crystal, symmetry, functional, result
Sn2ClF3, Cmcm, HSE06, calculated least direct gap 3.76 eV
monoclinic Li3H(OH)2, "P21/m, No. 11", r2SCAN+D4, volume 9.6 Å³/atom
orthorhombic V2Pd, "Fmmm, No. 69", r²SCAN, share of sunlight that a flat surface absorbs 35 %; plasmonic quality −ε1/ε2 at 633 nm 0.03; reflectance at 633 nm 61 %; transmittance of daylight through a film 10 nm thick 15 %; contrast of the reflectance between polarisations at 633 nm 10 points; mean ε2 of the transitions between bands from 800 to 2500 nm 50.1
Zr2SnB2, P-6m2, "phonons alone in r2SCAN, at 300 K", mean free path of electrons at 300 K in r2SCAN 19.7 nm